Computed values

r²SCAN gives tetragonal W3Ge [P4/nmm] a total magnetic moment per atom of 0.00 Bohr magnetons per atom.
r2SCAN+rVV10 predicts that trigonal Ga2BeTe2 [P3m1] has a total magnetic moment per atom of 0.00 Bohr magnetons per atom.
r²SCAN gives tetragonal BeCo2Fe3 [P4/mmm] a total magnetic moment per atom of 2.01 Bohr magnetons per atom.
r2SCAN+rVV10 gives cubic BiZn3 [Pm-3m] a total magnetic moment per atom of 0.00 Bohr magnetons per atom.
HSE predicts that monoclinic Ga3AuO6 [P2_1/c] has a total magnetic moment per atom of 0.00 Bohr magnetons per atom.
r²SCAN predicts that tetragonal Mn3DySi [P4/nmm] (remark: 4f moments left out; the magnetic order is undecided) has a total magnetic moment per atom of 0.69 Bohr magnetons per atom.
r²SCAN gives BiSnSbO6 [P312] a total magnetic moment per atom of 0.00 Bohr magnetons per atom.
r²SCAN gives tetragonal AlInSi2S6 [I4/mcm] a total magnetic moment per atom of 0.00 Bohr magnetons per atom.
r²SCAN gives Ag3Sn6As [P21/m] a total magnetic moment per atom of 0.00 Bohr magnetons per atom.
r²SCAN predicts that Cu2Te [P-3m1] has a total magnetic moment per atom of 0.00 Bohr magnetons per atom.
rev-vdW-DF2 predicts that Ti2SnS6 [P-31m] has a total magnetic moment per atom of 0.00 Bohr magnetons per atom.
r²SCAN gives orthorhombic InCoV4CaSi [Pmma] a total magnetic moment per atom of 0.00 Bohr magnetons per atom.
r2SCAN+rVV10 predicts that hexagonal BAsF6 [P6_3/mmc] has a total magnetic moment per atom of 0.00 Bohr magnetons per atom.
r²SCAN gives In3C2 [Pmmm] a total magnetic moment per atom of 0.00 Bohr magnetons per atom.
r²SCAN gives monoclinic Fe2NiB2N2Se2S [Pc] (remark: the magnetic order is undecided) a total magnetic moment per atom of 0.00 Bohr magnetons per atom.
r2SCAN+U gives monoclinic FeMgCuO3 [P2/m] a total magnetic moment per atom of 0.00 Bohr magnetons per atom.
r2SCAN+rVV10 predicts that monoclinic Ag2GeMo2S3 [Pm] has a total magnetic moment per atom of 0.00 Bohr magnetons per atom.
r²SCAN gives orthorhombic AlRhMn4 [Amm2] a total magnetic moment per atom of 0.00 Bohr magnetons per atom.
r²SCAN gives tetragonal SnMnIr2 [P4/mmm] a total magnetic moment per atom of 0.00 Bohr magnetons per atom.
r²SCAN gives Al2SiO5 [C2/c] a total magnetic moment per atom of 0.00 Bohr magnetons per atom.
r2SCAN+rVV10 gives monoclinic PtSeO3 [P2_1/m] a total magnetic moment per atom of 0.00 Bohr magnetons per atom.
r²SCAN gives tetragonal GaRh4NiFe6 [P4/mmm] a total magnetic moment per atom of 1.84 Bohr magnetons per atom.
r²SCAN predicts that Cu2ZrRuO6 [Ibca] has a total magnetic moment per atom of 0.00 Bohr magnetons per atom.
r2SCAN+rVV10 predicts that rhombohedral Mg3YAsP2 [R3m] has a total magnetic moment per atom of 0.00 Bohr magnetons per atom.